Computed values

Ca2Pt2In (C2/c, #15) by DFT-r2SCAN => calculated energy band gap 0.00 eV
CoVO4 (Cmcm, #63), element: Li by DFT-r2SCAN => average Li insertion potential 3.34 V, Li insertion capacity 148 mAh/g
LiLaSiO4 (lithium lanthanum orthosilicate) (I-4, #82) by DFT-r2SCAN => atomic volume 12.4 A^3/atom
CeNi5Si3 (Cmcm) by DFT-PBE => formation energy per atom -0.67 eV atom⁻¹
CaPtP (Pmc2_1, #26) by DFT-r2SCAN => atomic volume 19.7 A^3/atom
weberite-type Na2NiAlF7 by r2SCAN+U => largest site-resolved magnetic moment 1.75 μB, magnetization 0.00 T, energetic preference for ferromagnetism over the lowest-lying alternative ordering -4 meV per magnetic atom [measured: saturation moment per atom = 0.00755 μB (spontaneous moment, extrapolated to 0 K, magnetisation); Na2NiAlF7 (phase not stated): ordered moment = 1.1 μB (for Ni, 4.2 K, neutron diffraction)]
SrVMnB6 (Imm2, #44) by DFT-r2SCAN => formation energy per atom -0.47 eV atom⁻¹
tetragonal perovskite strontium hafnate by r2SCANh => magnetic moment per atom 0.00 μB per atom